DFT results

platinum [Fm-3m] by PBEsol -> electronic density of states near the Fermi level (within about 0.2 eV) 1.784 states/eV per atom, average Fermi velocity 4.312 10⁵ m/s